| Crystal | System | Method | Remark | Result |
|---|---|---|---|---|
| amorphous gallium zinc oxide with an atomic Ga:Zn ratio of 5:1 | O atom (bonded to 3 Ga; 3.52 Å from the defect) at an O vacancy holding one H (charge -1; as H on metal; the missing O was bonded to 2 Ga and 2 Zn; nearest metals Zn at 1.6 Å, Ga at 1.8 Å, Ga at 2.1 Å, Zn at 2.2 Å and Ga at 3.2 Å) | HSE06 on r2SCAN geometries | such values missed their lab check; a learned potential made the glass; metals trap two of the electrons | ¹⁷O NMR quadrupolar coupling parameter C_Q 5.75 MHz |
| fluorinated rutile GeO2(110), with 5.6 terminal F and 5.6 bridging F per nm² | etch step *GeF + *O + HF(g) + HF(g) → *GeF-F + *O-H + HF(g) (HF splitting its H-F bond over GeF and O, with a second HF as the proton's relay), 1.07 nm² cell | HSE06-D3(BJ)//r2SCAN+rVV10 | sensitive to the slab's thickness | computed pre-reaction bandgap of the thin slab with surface states 4.05 eV; highest occupied orbital energy of the initial slab on the absolute vacuum scale -10.79 eV; lowest unoccupied orbital energy of the initial slab on the absolute vacuum scale -6.74 eV |
| monoclinic HfO2 | Si dopant on a Hf site complexed with a C dopant on an O site, on the O site with 4 Hf neighbours at a mean 2.20 Å, net spin 0 μB at charge +2 and 1 μB at charge +1, in a metastable form at charge +2 | HSE06 | it has rearranged away from the named sites; one charge is never the lowest (negative U) | (+2/+1) charge transition level above the VBM 2.40 eV; (+2/+1) charge transition level below the CBM 3.32 eV |
| tetragonal (P42/nmc) HfO2 with Mg on 6.25% of the cation sites and compensating vacancies on 3.12% of the O sites | clamped to the polar phase's (001) plane at -2% biaxial strain, in its own lowest orientation, one quasi-random Hf30Mg2O62 cell | LDA | not checked against measurements; the tetragonal cell is distorted, and is tetragonal only on average | shortest axis of the pseudocubic unit cell 4.882 Å; intermediate pseudocubic lattice constant 5.052 Å; longest pseudocubic lattice parameter 5.104 Å |